Task: estimate the PET-OMat-S (machine-learned potential) result for BaSrCoVO6 in F-43m.
Answer: volume per atom 11.9 Å³/atom

Task: estimate the r²SCAN result for PtCu6 in R-3m.
Answer: unit-cell edge length a 4.085 Å and unit cell dimension c 17.61 Å

Q: What does PBEsol+DMFT give for a Fe_Co center in Mo3Co in Pm-3n (substituted fraction x = 1/8)?
A: The largest long-lived d-shell local moment in the paramagnetic state is 1.393 μB and the maximum short-time (τ = 0) d-shell moment is 2.182 μB.

Q: What does MACE-MPA-0 (machine-learned potential) give for Ti4Fe2Ir4Pd2ZnGa3 in Fmm2?
A: The bulk modulus B is 185 GPa.

Q: What does r²SCAN give for a Li_Zn center in Y2ZnAl in Amm2 (substituted fraction x = 1/6)?
A: The energy of substitution is 1.09 eV.

Q: What does HSE06 give for a neutral Y_In center (site 1 of 3) in Y3In3Ga2N8 in Pm (supercell size: 32 atoms)?
A: The computed largest spacing between adjacent energy levels near the Fermi level is 1.966 eV and the computed energy gap between occupied and unoccupied states is 1.966 eV.

Task: estimate the LDA result for a (0001) thin film of TaRu3 (about 9 Å thick, with rhodium in place of the outermost ruthenium).
Answer: mean density of states in a window of roughly ±0.2 eV centred on E_F 1.037 states/eV per atom

Q: What does PBEsol give for the (110) surface of MgZrZn2 in P4/mmm (4.4 Å film)?
A: The workfunction is 3.52 eV.

Task: estimate the r2SCAN+D4 result for a Cd_In center (site 2 of 4) in In4AlAsSb4 in P1 (substituted fraction x = 1/12) (remark: doubtful).
Answer: energy of substitution 0.62 eV

Q: What does HSE06 give for HfVGa(100) in P4/nmm (7.4 Å thick film)?
A: The workfunction is 3.78 eV.

Task: estimate the HISS result for a two-dimensional structure of Sb6Se4Te5 in C2/m (2-layer-thick film).
Answer: computed E_gap 0.54 eV

Q: What does rev-vdW-DF2 give for WMo4S5Se5 in Cm?
A: The computed direct gap E_g,dir is 1.257 eV.